Within r2SCAN+rVV10, W2Au3P6 (space group Pmn21) (no spin) is found to have a mean atomic volume of 16 Å³ per atom.